{"compound": "HfNI on the mixed hafnium/nitrogen-terminated HfN (100) surface", "method": "rev-vdW-DF2", "remark": "the program warned about an electronic state", "nearest-neighbour Hf_ads–N_surf distance [Å]": 2.09, "minimum Hf-Hf bond length between adsorbate and surface [Å]": 2.98, "nearest-neighbour I_ads–Hf_surf distance [Å]": 3.07, "nearest-neighbour N_ads–Hf_surf distance [Å]": 1.96, "internal Hf-I bond length of the adsorbate [Å]": 2.96, "internal Hf-N bond length of the adsorbate [Å]": 1.91}